First-principles data

When monoclinic CuAuTeSe3 (space group P21/m, monoclinic) is calculated with DFT-r2SCAN, the calculated band gap with spin-orbit coupling is 0.05 eV.

We ran DFT-r2SCAN on tetragonal Hf4NbAl3 (space group P4/mmm, tetragonal) and found that its calculated band gap with spin-orbit coupling is 0.00 eV.

When cubic YMgPtAg (space group F-43m, cubic) is calculated with DFT-r2SCAN, the calculated band gap with spin-orbit coupling is 0.00 eV.

We ran DFT-r2SCAN on Rh4Pt5Zn (space group P4/mmm) and found that its calculated band gap with spin-orbit coupling is 0.00 eV.

When trigonal K3Na2TlF9 (space group P-3m1, trigonal) is calculated with DFT-r2SCAN, the calculated band gap with spin-orbit coupling is 0.00 eV.

When tetragonal Ba10Sb4O3 (space group I4/mmm, tetragonal) is calculated with DFT-HSE06, the calculated band gap with spin-orbit coupling is 0.00 eV.

When tetragonal Sc10C3Sb4 (space group I4/mmm, tetragonal) is calculated with DFT-r2SCAN, the calculated band gap with spin-orbit coupling is 0.00 eV.

We ran DFT-r2SCAN on orthorhombic Zr2TaAl (space group Pmmm, orthorhombic) and found that its calculated band gap with spin-orbit coupling is 0.00 eV.

When cubic Sr2PdPt (space group Fm-3m, cubic) is calculated with DFT-r2SCAN, the calculated band gap with spin-orbit coupling is 0.00 eV.

When orthorhombic Co5Pt (space group Cmmm, orthorhombic) is calculated with DFT-r2SCAN, the calculated band gap with spin-orbit coupling is 0.00 eV.

We ran DFT-HSE06 on cubic HfRuPtZn (space group F-43m, cubic) and found that its calculated band gap with spin-orbit coupling is 0.00 eV.

We ran DFT-r2SCAN on orthorhombic Pd2Au5In (space group Pbam, orthorhombic) and found that its calculated band gap with spin-orbit coupling is 0.00 eV.